## amorphous SiO2 with 4.1 OH per nm², bis(ethylbenzene)molybdenum adsorbed on a full inhibitor layer of bis(dimethylamino)dimethylsilane (bound by SiMe2(NMe2)2 + H* → SiC4H12N* + C2H7N; 2.1 per nm²), less one molecule per cell,, 1.45 nm² cell
transition-state theory on r²SCAN+rVV10 results
remark: not checked against measurements; one patch of a glass that a learned potential made; the reference layer relaxed to a lower form; the slab has a lower form; with estimated vibrations
Arrhenius activation energy of molecular desorption (250 °C): 0.81 eV
log10 of the prefactor of molecular desorption in s⁻¹ (250 °C): 18.4
log10 of the rate constant of molecular desorption in s⁻¹ (150 °C): 8.8
log10 of the rate constant of molecular desorption in s⁻¹ (250 °C): 10.7
log10 of the rate constant of molecular desorption in s⁻¹ (350 °C): 11.9

## amorphous Si3N4 with 4.3 NH2 and 4.3 NH per nm², (cyclopentadienyl)tris(dimethylamido)hafnium adsorbed on a full inhibitor layer of CF3COOH (bound by CF3COOH + NH2* → C2O2F3* + NH3; 3.4 per nm²), less one molecule per cell,, 1.16 nm² cell
transition-state theory on optB88-vdW//r²SCAN+rVV10 results
remark: not checked against measurements; one patch of a glass that a learned potential made; the slab has a lower form; with estimated vibrations
Arrhenius activation energy of molecular desorption (250 °C): 1.20 eV
log10 of the rate constant of molecular desorption in s⁻¹ (150 °C): 4.8
log10 of the rate constant of molecular desorption in s⁻¹ (250 °C): 7.5
log10 of the rate constant of molecular desorption in s⁻¹ (350 °C): 9.4

## clean Ru(0001) surface, isopropoxodimethylaluminium adsorbed on a full inhibitor layer of acetylacetone (enol) (bound by Hacac → C5H7O2* + ½ H2; 2.5 per nm²), less one molecule per cell,, A = 1.57 nm² per cell
transition-state theory on r²SCAN+rVV10 results
remark: not checked against measurements; with estimated vibrations
Arrhenius activation energy of molecular desorption (250 °C): 1.74 eV
log10 of the prefactor of molecular desorption in s⁻¹ (250 °C): 19.6
log10 of the rate constant of molecular desorption in s⁻¹ (150 °C): -1.1
log10 of the rate constant of molecular desorption in s⁻¹ (250 °C): 2.9
log10 of the rate constant of molecular desorption in s⁻¹ (350 °C): 5.6

## clean W(110) surface, WCl5 adsorbed on a full inhibitor layer of butanethiol (bound by BuSH → C4H9* + S* + ½ H2; 2.7 per nm²), less one molecule per cell,, A = 1.48 nm² per cell
transition-state theory on r²SCAN+rVV10 results
remark: not checked against measurements; with estimated vibrations
Arrhenius activation energy of molecular desorption (400 °C): 4.83 eV
log10 of the prefactor of molecular desorption in s⁻¹ (400 °C): 17.6
log10 of the rate constant of molecular desorption in s⁻¹ (250 °C): -29.0
log10 of the rate constant of molecular desorption in s⁻¹ (400 °C): -18.6
log10 of the rate constant of molecular desorption in s⁻¹ (550 °C): -12.0